DFT results

Task: estimate the a learned potential result for CdRbAs (space group P4/nmm).
Answer: energy of the lowest competing structure found in a search relative to this crystal (both relaxed with a machine-learning potential, not DFT) 34 meV per atom

Q: What does a learned potential give for Sn4AuRb5 (space group Cc)?
A: The energy of the lowest competing structure found in a search relative to this crystal (both relaxed with a machine-learning potential, not DFT) is -10 meV per atom.

Task: estimate the a learned potential result for Mn4NCl5 (space group P31m).
Answer: energy of the lowest competing structure found in a search relative to this crystal (both relaxed with a machine-learning potential, not DFT) -29 meV per atom

Task: estimate the a learned potential result for K2Mn3O4 (space group Ibam).
Answer: energy of the lowest competing structure found in a search relative to this crystal (both relaxed with a machine-learning potential, not DFT) -13 meV per atom

Q: What does a learned potential give for LuSbO4 (space group P2/c)?
A: The energy of the lowest competing structure found in a search relative to this crystal (both relaxed with a machine-learning potential, not DFT) is -18 meV per atom.

Q: What does a learned potential give for AlSc3O6 (space group Pna2_1)?
A: The energy of the lowest competing structure found in a search relative to this crystal (both relaxed with a machine-learning potential, not DFT) is -45 meV per atom.

Task: estimate the a learned potential result for AlLi2KF6 (space group P6_3mc).
Answer: energy of the lowest competing structure found in a search relative to this crystal (both relaxed with a machine-learning potential, not DFT) -26 meV per atom

Q: What does a learned potential give for DyLi3S3 (space group Pm)?
A: The energy of the lowest competing structure found in a search relative to this crystal (both relaxed with a machine-learning potential, not DFT) is -20 meV per atom.

Task: estimate the a learned potential result for Li4Mg2P2Te (space group P3m1).
Answer: energy of the lowest competing structure found in a search relative to this crystal (both relaxed with a machine-learning potential, not DFT) -12 meV per atom